IrPtB in Fdd2 was studied in r2SCAN, where its calculated band gap equals 0.00 eV.

Within r2SCAN, the (10-10) surface of MnFe4Ga in P3m1 is found to have a surface energy of 2.00 J/m².

Nb5GaSb2 in I4/mcm was studied in r2SCAN, where its magnetic moment equals 0.00 μB per atom.

CdBeS2 in I-42d was studied in r2SCAN (remark: without LO-TO splitting), where its highest zone-center phonon equals 527 cm⁻¹.

Within r2SCAN, MnPt5P in P4/mmm is found to have a bulk modulus of 227 GPa.

YSbTe in P4/nmm was studied in r2SCAN+rVV10, with independent particles, where its film's extinction coefficient k at 248 nm equals 2.74 and its film's refractive index n at 248 nm equals 2.35.

SrInBi in Pnma was studied in r2SCAN+rVV10, where its magnetic moment equals 0.00 μB per atom.

Y6N5 in C2/m was studied in r2SCAN, where its formation energy equals -1.77 eV per atom.

Pd5AlSb in Pnma was studied in r2SCAN, where its formation energy equals -0.56 eV per atom.

SrGa2N2 in R-3m was studied in r2SCAN, where its lattice thermal conductivity in its best direction at 300 K by the Boltzmann equation in r2SCAN equals 15.89 W/(m K).

Within HSE06, Na3InO3 in P-1 is found to have a calculated band gap of 3.05 eV.

Within Boltzmann equation in r2SCAN, CsInO2 in P6_3/mmc is found to have a share of the lattice thermal conductivity that is tunnelling between modes at 300 K by the Boltzmann equation in r2SCAN of 3.00 %, a ratio of the best direction's lattice thermal conductivity to the worst's at 300 K by the Boltzmann equation in r2SCAN of 1.43, a lattice thermal conductivity in its worst direction at 300 K by the Boltzmann equation in r2SCAN of 5.10 W/(m K), a mean width of the phonons, as a share of their frequency, at 300 K by the Boltzmann equation in r2SCAN of 3.40 % and a mean lattice thermal conductivity in r2SCAN at 300 K of 6.55 W/(m K).